Calculations on a (11-20)-oriented surface of V4AuCuC2 (space group P-6m2) (4.3 Å thin film) with PBEsol yield a density of states N(E) averaged over approximately E_F ± 0.2 eV of 0.903 states/eV per atom.